r2SCAN run on Ag (space group Fm-3m, No. 225), glide on (111) with slip vector 1/6[11-2], normal strain of +3% across the plane (positive = tensile), σ⊥ held at the resulting value and its work included (remark: not checked against measurements) finished: unstable SFE with out-of-plane relaxation only = 74.9 mJ/m², fractional slip displacement at the energy maximum, relaxed only along the plane normal = 0.52, peak restoring shear stress from the GSFE curve, normal-only relaxation = 1.35 GPa, GSFE at full slip (normal relaxation only) = 13.1 mJ/m²
PBEsol ΔSCF on r²SCAN+rVV10 geometries run on bare Ge(100) slab with p(2×2) dimer buckling, surface Ge atom (bonded to 3 Ge, and to F of the adsorbate; 0.4 Å below the adsorbate-free surface's top heavy atom) beside reacted XeF2 (split into Xe (with no bond to the surface) and 2 × F (on Ge)), adsorbed at a surface density of 0.78 × 10¹⁴ per cm² (remark: its lab check passed, but had no case like this; a 3p hole stands in for the 3d one; other products may be lower) finished: Ge 3d5/2 XPS binding energy referred to the vacuum level of the surface before adsorption and calibrated to a single measured peak = 34.07 eV, germanium 3d5/2 core-electron binding energy shift (ΔCEBE) from the same level in the substrate = 0.25 eV
HSE06 run on c-Si, C_Si–N_i complex, most stable configuration of each charge state (remark: a charge isn't stable at this strain) finished: (0/-1) transition level above the valence band maximum under -2% biaxial (001) in-plane strain, for the lowest-energy orientation = 1.321 eV, (0/-1) transition level above the valence band maximum under +2% biaxial (001) in-plane strain, for the lowest-energy orientation = 0.896 eV
r2SCAN run on InGaZnO4 in the amorphous phase, O atom (bonded to 1 Ga and 3 Zn; 3.19 Å from the defect) at an O vacancy holding one H (charge -1; as H on metal; the missing O was bonded to 3 In and 1 Zn; nearest metals Zn at 1.6 Å, In at 1.9 Å, In at 2.4 Å, In at 2.4 Å and Ga at 3.5 Å) (remark: not checked against measurements; a learned potential made the glass; metals trap two of the electrons, and in HSE06 such forms are almost never as stable as charge +1; without the cell's charged background, about 0.2 eV higher per unit of positive charge; with the core hole its sign may differ) finished: initial-state ΔBE(O 1s) vs. the O mean in the defect-free film = 0.63 eV, initial-state chemical shift of the O 1s XPS binding energy from the same atom's defect-free value = -0.37 eV
r2SCAN run on Os (space group P63/mmc, No. 194), Hf solute atom at an Os lattice site near the I2 SF on (0001) (remark: not checked against measurements) finished: E_seg at the site nearest the fault plane, negative for binding = -0.681 eV
HSE06 run on α-quartz SiO2, Au_Si defect, charge -2, spin 1/2, about C1 symmetry, nucleus: Au with 4 O at 1.97 to 2.38 Å, part of the defect and with the most spin finished: spin density integrated over the atom's Voronoi cell = 0.609 electrons, PAW-sphere s spin population of the atom = 0.084 electrons, PAW-sphere p spin population of the atom = 0.018 electrons, d-projected spin magnetization within the atom's PAW sphere = 0.446 electrons
optB88-vdW//rev-vdW-DF2 run on overall reaction IrF6(g) + (3/4) Si2H6(g) → Ir(s) + (3/2) SiF4(g) + (9/4) H2(g) (remark: this method missed its lab check, putting depositions too far uphill) finished: reaction energy (electronic) = -13.73 eV, Gibbs free energy change at 200 °C for gaseous reactants and products each at 1 bar = -14.77 eV, Gibbs free energy change at 300 °C for gaseous reactants and products each at 1 bar = -14.97 eV, Gibbs free energy change at 400 °C for gaseous reactants and products each at 1 bar = -15.17 eV
binary-encounter-Bethe (BEB) theory on Hartree-Fock orbitals with an ωB97M-V threshold run on gaseous Zr(OEt), name: ethoxozirconium (remark: not checked against measurements; Hartree-Fock's electronic state may differ from DFT's) finished: peak value of the total electron ionisation cross-section Q_ion = 12.7 Å², electron energy at which the ionization cross section peaks = 64 eV
PBEsol run on Sn-doped anatase TiO2 (1 Sn replacing Ti per 8 f.u.), (001) film at +2% biaxial strain, space group P2, the ideal anatase cell's axes a ≤ b (remark: not checked against measurements) finished: a-axis length = 3.863 Å, lattice parameter b = 3.863 Å, unit-cell dimension c = 9.491 Å, formula unit volume Vfu = 35.40 Å^3, maximum deviation of the cell angles from 90° = 0.1 deg
optB88-vdW//r²SCAN+rVV10 run on clean (110) facet of Mo, tricarbonyl(cycloheptatriene)molybdenum adsorbed on a full inhibitor layer of butylphosphonic acid (bound by BuPO3H2 → PC4H10O3* + ½ H2; 5.9 per nm²), less one molecule per cell,, surface cell area 1.54 nm² (remark: not checked against measurements; the reference layer relaxed to a lower form) finished: molecular E_ads, negative for exothermic adsorption = -0.75 eV
r²SCAN+rVV10 run on wurtzite AlN with Ca on 16.7% of the cation sites and Hf on 16.7% of the cation sites, (0001) film at +3% biaxial strain, one quasi-random Al32Ca8Hf8N48 cell finished: mean Born effective charge of N, ⊥ c = -2.70 e, average cc component of the Born effective charge tensor of N = -2.91 e
PBEsol on r²SCAN geometries run on W (space group Im-3m), Cu on W's site (remark: not checked against measurements) finished: impurity formation energy of Cu with μ_Cu = E_bulk(Cu) = 1.43 eV
rev-vdW-DF2//r²SCAN+rVV10 run on ZrF4(-111) in the β phase, ligand transfer F* + SiCl4 → Cl* + SiFCl3, which hands Cl to a top Zr atom (originally bonded to 6 F), 1.80 nm² supercell (remark: not checked against measurements) finished: pre-reaction adsorption energy, negative for a bound state = -0.39 eV, reaction energy ΔE = E(separated products) − E(separated reactants) = -0.19 eV, final-state energy before desorption, relative to the separated reactants = -0.48 eV, reaction energy of the product desorption step = 0.29 eV
r2SCAN run on Sc at the (10-12)[1-210] symmetric tilt grain boundary in hcp Ru, substituting on the most compressed Ru site, one solute atom per 0.69 nm² (remark: this method missed its lab check) finished: segregation energy relative to a substitutional site in bulk Ru (negative = favorable segregation) = 0.02 eV
r²SCAN with spin–orbit coupling + Boltzmann transport with a constant mean free path run on NaPt3O4 (space group Pm-3n), r2SCAN structure (remark: not checked against measurements) finished: relative resistivity change in a transverse magnetic field (orbital effect, averaged over three axes, B times mean free path of 100 T nm) = 1.0 %, relative resistivity change in a transverse magnetic field (orbital effect, averaged over three axes, B times mean free path of 1000 T nm) = 31 %, orbital magnetoresistance with field parallel to current (average of three axes, B times mean free path = 100 T nm) = 0.034 %, orbital magnetoresistance with field parallel to current (average of three axes, B times mean free path = 1000 T nm) = 0.49 %
rev-vdW-DF2 run on CH3NCH* -> CH2NCH* + H* on IrSi(011) with Si termination, in the b < a < c setting (remark: not checked against measurements) finished: ΔE of reaction with adsorbates at infinite separation = 0.73 eV